Within harmonic transition-state theory on RPBE//rev-vdW-DF2, the reaction Ru(cymene)(chd)* → Ru(cyclo[C(CH(CH3)2)CHCHC(CH2)CHCH])(chd)* + H* on Ru(0001) precovered with 3.8 NH per nm² (1.59 nm² cell, chd: 1,3-cyclohexadiene, cymene: p-cymene) (remark: any barrier to entering the layer is left out; may be too fast, as any rise to the separated fragments isn't counted) is found to have a log10 of the reactive sticking coefficient at 300 °C, neglecting site blocking by the layer of -25.1.
Within harmonic transition-state theory on rev-vdW-DF2, the reaction Al(CH3CH(CH2)CH3)3* → Al(CH3CH(CH2)CH3)2* + CH3CH(CH2)CH3* on Al/Ni-terminated NiAl(110) precovered with 1.8 (Cp) per nm² (lateral cell area: 1.64 nm²) (remark: this method missed its lab check on clean surfaces' barriers; the saddle has no imaginary mode on a rigid slab; getting through the layer probably has a higher barrier; may be too fast, as any rise to the separated fragments isn't counted) is found to have a log10 of the reactive sticking coefficient at 300 °C, neglecting site blocking by the layer of -1.3.
Within harmonic transition-state theory on optB88-vdW//rev-vdW-DF2, H transfer to the surface (SiH₄* → SiH₃* + H*) on the Si-terminated (112) slab of tetragonal MoSi₂ with a preadsorbed F layer of 14.5 atoms nm⁻² (lateral cell area: 1.24 nm²) (remark: the same calculation in rev-vdW-DF2 missed its lab check on clean surfaces' barriers; the layer has a lower arrangement that the search missed; the barrier may be too high, as the path starts above the reactants' lowest state; the saddle has no imaginary mode on a rigid slab; the surface itself rearranges; the layer rearranges into a higher form than its reference, and a lower one may exist; may include a further rebuilding of the surface) is found to have a log10 of the reactive sticking coefficient at 300 °C, neglecting site blocking by the layer of -12.5.
H loss from adsorbed CH₃OH to give CH₃O* and H* on Mo(110) after preadsorption of 2.3 C5H5 per nm² (lateral cell area: 1.75 nm²) was studied in harmonic transition-state theory on r2SCAN+rVV10//rev-vdW-DF2 (remark: the same calculation in rev-vdW-DF2 missed its lab check on clean surfaces' barriers; the barrier may be too high, as the path starts above the reactants' lowest state; any barrier to entering the layer is left out), where its log10 of the reactive sticking coefficient at 300 °C, neglecting site blocking by the layer equals 0.0.
Within harmonic transition-state theory on rev-vdW-DF2, the loss of one H atom from adsorbed CH₃OH to the Rh(111) surface, leaving CH₂OH* and H*, at a chlorine precoverage of 6.0 atoms per nm² (lateral cell area: 1.01 nm²) (remark: this method missed its lab check on clean surfaces' barriers; any barrier to entering the layer is left out) is found to have a log10 of the reactive sticking coefficient at 300 °C, neglecting site blocking by the layer of -4.1.
Within harmonic transition-state theory on r2SCAN+rVV10//rev-vdW-DF2, the reaction AlHF2* → AlHF* + F* on Ir(111) (remark: the same calculation in rev-vdW-DF2 missed its lab check on barriers; the barrier may be too low, as DFT didn't follow the whole path; the barrier may be far too high, as the path may not begin at the reactant's lowest pose) is found to have a log10 of the reactive sticking coefficient at 300 °C of -0.7.
the reaction Al(CH3)2Cl* → Al(CH3)2* + Cl* on Al-terminated γ-TiAl(110) precovered with 8.8 Cl per nm² (1.37 nm² cell) was studied in harmonic transition-state theory on RPBE//rev-vdW-DF2 (remark: the barrier may be far too high, as the path may not begin at the reactant's lowest pose; the surface itself rearranges; counts from the reactant's rearranged layer; the search may have missed a lower arrangement of the layer; may include a further rebuilding of the surface; the layer is metastable; getting through the layer probably has a higher barrier; may be too fast, as any rise to the separated fragments isn't counted), where its log10 of the reactive sticking coefficient at 300 °C, neglecting site blocking by the layer equals -31.9.
Within harmonic transition-state theory on RPBE//rev-vdW-DF2, the reaction Al(CH3CH(CH2)CH3)3* → Al(CH3CH(CH2)CH3)2* + CH3CH(CH2)CH3* on Al-terminated θ-CuAl2(001) precovered with 1.1 acac per nm² (1.83 nm² cell, acac: acetylacetonate) (remark: the barrier may be too high, as the path starts above the reactants' lowest state; the layer rearranges into a higher form than its reference, and a lower one may exist; may be too fast, as any rise to the separated fragments isn't counted) is found to have a log10 of the reactive sticking coefficient at 300 °C, neglecting site blocking by the layer of -16.6.
the splitting of surface-bound SiH₃N(CH₃)₂ into surface-bound SiH₂N(CH₃)₂ and H on the Ni/Si-terminated (111) face of NiSi already carrying 1.7 CH₂CHCH₂ adsorbates per square nanometer (lateral cell area: 1.16 nm²) was studied in harmonic transition-state theory on optB88-vdW//rev-vdW-DF2 (remark: the same calculation in rev-vdW-DF2 missed its lab check on clean surfaces' barriers; may be too fast, as any rise to the separated fragments isn't counted), where its log10 of the reactive sticking coefficient at 300 °C, neglecting site blocking by the layer equals 0.0.
TiI₄* dissociation to TiI₃* + I* over Ti-precovered (17.6 nm⁻²), Si-terminated C54-TiSi₂(111) (lateral cell area: 1.36 nm²) was studied in harmonic transition-state theory on optB88-vdW//rev-vdW-DF2 (remark: the same calculation in rev-vdW-DF2 missed its lab check on clean surfaces' barriers; may be too fast, as any rise to the separated fragments isn't counted), where its log10 of the reactive sticking coefficient at 300 °C equals 0.0.
SiI₃OCH₃* → SiI₂OCH₃* + I* on the Si-terminated TaSi₂(101̄2) surface was studied in harmonic transition-state theory on RPBE//rev-vdW-DF2, where its log10 of the reactive sticking coefficient at 300 °C equals -12.3.
Within harmonic transition-state theory on RPBE//rev-vdW-DF2, AlF₂I* → AlFI* + F* on Al/Co-terminated CoAl(110) is found to have a log10 of the reactive sticking coefficient at 300 °C of -1.0.